Simulation summary

r2SCAN run on Ta2WNi9 in I4/mmm finished: ΔH_f = -0.24 eV/atom